Computed values

rhombohedral AuSiAs (space group R3m, #160) (uniaxial strain ε = -3% along [112̄0]) was studied in TASK, where its theoretical energy gap equals 1.17 eV.

monoclinic Mn₆SSe₂Te₃ (space group Pm, #6) was studied in PBEsol+SOC (remark: not the ground state), where its net magnetization equals 2.47 μB per atom.

Within r2SCAN, tetragonal LaRuRh₂B (space group P4/mmm, #123) is found to have a theoretical energy gap of 0.00 eV.

rhombohedral lanthanum gallium oxide (space group R3̄c, #167) (uniaxial strain ε = -2% along [0001]) was studied in r2SCAN, where its average transverse strain equals 0.482 %.

Within PBEsol, rhombohedral MgIn₂HfO₆ (space group R3, #146) (remark: doubtful) is found to have a reciprocal of the direction-averaged inverse hole effective mass of 2.679 m_e.

Ca4Mg2SbAsBi2 (space group Cm) was studied in PBEsol (remark: without LO-TO splitting), where its highest optical phonon frequency at Γ equals 269 cm-1.

Within r2SCAN, rhombohedral ordered Sn₀.₅Ge₀.₂Si₀.₃ (space group R3m, #160) is found to have an average volume per atom of 27.9 Å³/atom.

orthorhombic HfSn₂GeO₈ (space group Imm2, #44) was studied in DD-r2SCANH, where its theoretical smallest direct gap equals 4.641 eV.

trigonal InAl₂NP₂ (space group P3m1, #156) (at 16 GPa) was studied in PBE0, where its theoretical energy gap equals 1.94 eV.

trigonal B₃PAsSb (space group P3m1, #156) (at 8 GPa) was studied in sX-LDA, where its theoretical smallest direct gap equals 2.365 eV.

Within PET-OMat-S (machine-learned potential), rhombohedral ordered MnS₀.₂₅Te₀.₇₅ (space group R3m, #160) (remark: not the ground state) is found to have an incompressibility of 28 GPa.

chalcopyrite ZnGeAs2 (space group I-42d) (-3% uniaxial strain along [100]) was studied in evGW0@r2SCAN, where its theoretical energy gap equals 1.12 eV. Measurements on unstrained ZnGeAs2 (I-42d) find a band gap of 1.15 eV.

Within LDA, hexagonal Ti₄PdInC₂ (space group P6̄m2, #187) is found to have a theoretical energy gap of 0.00 eV.

ScTiAg (space group P4/nmm) was studied in PET-OMAD-S (machine-learned potential), where its modulus of rigidity (Hill average) equals 40.68 GPa, its aggregate Young's modulus Y (VRH) equals 105.8 GPa, its elastic stiffness constant C11 equals 130.4 GPa, its elastic stiffness constant C12 equals 49.62 GPa, its elastic stiffness constant C13 equals 78.47 GPa and its elastic stiffness constant C33 equals 123.5 GPa.

Within r2SCAN, tetragonal Cs₂SI₄Br₂ (space group I4/mmm, #139) is found to have a mass density of 4.413 g/cm³, an avg. NN distance rNN of 2.954 Å, a lattice parameter a of 7.964 Å, a lattice parameter c of 11.45 Å and an average I nearest-neighbor distance of 2.753 Å.

Within PET-OMat-S (machine-learned potential), Li4MgN2 (space group R-3m) is found to have an average volume per atom of 11.0 Å³/atom.

Within optB88-vdW, orthorhombic W₂CuPt (space group Pmmm, #47) is found to have a DOS near EF (about ±0.2 eV) of 0.559 states/eV per atom and a mean carrier speed at the Fermi energy of 4.834 10⁵ m/s.

trigonal HfNbSi₂C₄ (space group P3m1, #156) (-1.5% (0001) biaxial strain) was studied in mBEEF, where its DOS near EF (about ±0.2 eV) equals 0.363 states/eV per atom, its strain energy per atom equals 6.800 meV atom⁻¹ and its half-trace of the in-plane stress tensor (compression negative) equals -5.774 GPa.

hexagonal Ti₂ZnN (space group P6₃/mmc, #194) (-1% (0001) biaxial strain) was studied in PET-MAD-S 1.6 (machine-learned potential) (remark: without LO-TO splitting), where its highest optical phonon frequency at Γ equals 633 cm-1.

Within HSE06, SrSiO3 (space group Pm-3m) is found to have a ΔHf of -2.82 eV atom⁻¹. As measured, SrSiO3 (C2/c) has a formation enthalpy of -1633.9 kJ/mol (298 K).

hexagonal Mg₅CdO₆ (space group P6̄m2, #187) (lattice parameters set to Mg₅ZnO₆ values) was studied in TASK, where its median energy of optical transitions equals 13.18 eV.

Ta2WCo (space group Fm-3m) (on the lattice of Ta2WRu) was studied in r2SCAN, where its DOS near EF (about ±0.2 eV) equals 0.514 states/eV per atom, its mean carrier speed at the Fermi energy equals 3.942 10⁵ m/s, its spin polarization ratio near the Fermi energy equals 58.56 % and its largest atomic spin magnetic moment equals 1.502 Bohr magnetons.

tetragonal TiIr₂In (space group I4/mmm, #139) was studied in PBEsol, where its elastic stiffness constant C13 equals 187.4 GPa, its elastic stiffness constant C33 equals 344.4 GPa, its elastic stiffness constant C44 equals 114.5 GPa, its bare c-axis plasma frequency ωp,c equals 7.887 eV, its product of resistivity and electron mean free path along the c direction equals 5.855 10⁻¹⁶ Ω m² and its Poisson's ratio νH in the Hill approximation equals 0.311.

Within PBEsol, GeNi3Si2 (space group P4mm) (on the lattice of PtNi3Si2) is found to have a product of resistivity and electron mean free path along the c direction of 8.392 10⁻¹⁶ Ω m².

trigonal Ag₃Ga₂ (space group P3̄m1, #164) was studied in PET-OMat-S (machine-learned potential) (remark: without LO-TO splitting), where its highest optical phonon frequency at Γ equals 176 cm-1.

MgCdS2 (space group I-42d) was studied in LDA, where its ΔHf equals -1.10 eV atom⁻¹.

trigonal BaCa₂P₂ (space group P3̄m1, #164) was studied in mBEEF, where its theoretical energy gap equals 2.10 eV.

LuAsO4 (space group I41/amd) (at 6 GPa) was studied in PBEsol, where its theoretical energy gap equals 4.00 eV.

AuAlS2 (space group P42/m) was studied in GW (G0W0 from HSE06), where its theoretical smallest direct gap equals 5.170 eV.

trigonal Mo₂Zn (space group P3̄m1, #164) was studied in LDA, where its lowest ω_opt(Γ) (< 0 if imaginary) equals 119.9 cm-1.

33R-SiC (space group R3m) (-1.5% biaxial strain in the (0001) plane) was studied in GFN1-xTB (tight binding), where its theoretical smallest direct gap equals 3.027 eV. Measurements on unstrained SiC (3C, F-43m) find a smallest direct gap of 6.0 eV (298 K).

Within MS2, orthorhombic Ba₃BrCl₅ (space group Amm2, #38) is found to have a theoretical smallest direct gap of 4.966 eV.